Ag10AuTc(PO4)4 (I-4)
functional: r²SCAN
ΔEf: -1.19 eV atom⁻¹

Pb2Lu5Ta17O54 (P1)
functional: r²SCANh
ΔEf: -3.08 eV atom⁻¹

Hf2Ta4C5 (P3_112)
functional: r²SCAN
ΔEf: -0.86 eV atom⁻¹

TiTlB (Cmcm)
functional: r²SCAN
ΔEf: -0.39 eV atom⁻¹

Mn2CoSb (P4/nmm)
functional: r²SCAN
ΔEf: -0.07 eV atom⁻¹

TlGaO2 (P41212)
functional: r²SCANh
ΔEf: -1.55 eV atom⁻¹

PbGeS4 (P2_1/c)
functional: r²SCAN
ΔEf: -0.36 eV atom⁻¹

Hf5Ge2Si3O20 (I4_1/amd)
functional: r²SCAN
ΔEf: -3.19 eV atom⁻¹

Cu2HgSiTe4 (Pnma)
functional: r²SCAN+rVV10
ΔEf: -0.10 eV atom⁻¹

Ge23RuN32 (P-43m)
functional: r²SCANh
ΔEf: -0.01 eV atom⁻¹

OsAs2Se (P2_1/c)
functional: r²SCAN
ΔEf: -0.27 eV atom⁻¹

Fe2RuRh (Fm-3m)
functional: r²SCAN
ΔEf: -0.09 eV atom⁻¹

V4N5 (I4/m)
functional: r²SCAN
ΔEf: -1.12 eV atom⁻¹

Sc4Hf3O12 (P-1)
functional: r²SCAN
ΔEf: -3.81 eV atom⁻¹

Ni6GaSi (P4/mmm)
functional: r²SCAN
ΔEf: -0.36 eV atom⁻¹

Mg2VO4 (I41/amd)
functional: r²SCAN+U
ΔEf: -2.79 eV atom⁻¹

Pb3TiO5 (P2_1)
functional: r²SCAN
ΔEf: -1.94 eV atom⁻¹

V4Mn3Co (R-3m)
functional: r²SCAN
ΔEf: -0.15 eV atom⁻¹

In4HfRu(BO3)6 (P-1)
functional: r²SCAN
ΔEf: -2.33 eV atom⁻¹

Cs9K3Fe2W4O24 (P-3m1)
functional: r²SCAN+U
ΔEf: -2.02 eV atom⁻¹

Ni13OsZn6Ga4 (P1)
functional: r²SCAN
ΔEf: -0.23 eV atom⁻¹

LaMoB4 (Pbam)
functional: r²SCAN
ΔEf: -0.52 eV atom⁻¹

beryllium tungstate (F-43m)
functional: r²SCAN
ΔEf: -2.49 eV atom⁻¹

Bi3Sb2Br2F13 (Cc)
functional: r²SCAN+D4
ΔEf: -2.32 eV atom⁻¹

RbLa7Sb4Te4 (R-3m)
functional: r²SCAN+rVV10
ΔEf: -1.67 eV atom⁻¹

Pt2GaO6 (P4_2/mnm)
functional: PBEsol
ΔEf: -0.94 eV atom⁻¹

MgBePtO4 (Pnma)
functional: r²SCAN
ΔEf: -1.99 eV atom⁻¹

Cs3KLi2(PO4)2 (P1)
functional: r²SCAN
ΔEf: -2.42 eV atom⁻¹

La2ReO4Cl2 (Cmmm)
functional: r²SCAN+rVV10
ΔEf: -2.80 eV atom⁻¹

Sc3Mg2Pt3 (P63/mcm)
functional: r²SCAN
ΔEf: -1.04 eV atom⁻¹

InSi2N3 (Cmc2_1)
functional: r²SCAN
ΔEf: -0.67 eV atom⁻¹

PbBiO2Cl (Cmcm)
functional: r²SCAN
ΔEf: -1.43 eV atom⁻¹